Simulation summary

1. indium vanadium oxide (InVO4) (I4_1/amd): a fit to the RPA's screening (on r2SCAN's bands) screening parameter 1.41 Å⁻¹
2. magnesium cadmium sulfide (Mg2CdS3) (Cmc2_1): a fit to the RPA's screening (on r2SCAN's bands) screening parameter 1.21 Å⁻¹
3. ZnBaB2O5 (C2): a fit to the RPA's screening (on r2SCAN's bands) screening parameter 1.41 Å⁻¹
4. beta-GaS (P6_3/mmc): a fit to the RPA's screening (on r2SCAN's bands) screening parameter 1.24 Å⁻¹
5. ordered Mg0.75Cd0.25Te (P-43m): a fit to the RPA's screening (on r2SCAN's bands) screening parameter 1.10 Å⁻¹
6. GaCdSbTe (Pmn2_1): a fit to the RPA's screening (on r2SCAN's bands) screening parameter 1.13 Å⁻¹
7. rubidium cadmium oxide (Rb2CdO2) (Pbcn): a fit to the RPA's screening (on r2SCAN's bands) screening parameter 1.28 Å⁻¹
8. copper vanadium oxide (CuVO3) (C2/c): a fit to the RPA's screening (on r2SCAN's bands) screening parameter 1.26 Å⁻¹
9. CdAg2SiTeS3 (Cm): a fit to the RPA's screening (on r2SCAN's bands) screening parameter 1.24 Å⁻¹
10. Zn2SnO4 (P4122): a fit to the RPA's screening (on r2SCAN's bands) screening parameter 1.42 Å⁻¹
11. potassium silver tin selenide (K2Ag2SnSe4) (P2/c): a fit to the RPA's screening (on r2SCAN's bands) screening parameter 1.20 Å⁻¹
12. ordered ZnSe0.75S0.25 (I-42m): a fit to the RPA's screening (on r2SCAN's bands) screening parameter 1.23 Å⁻¹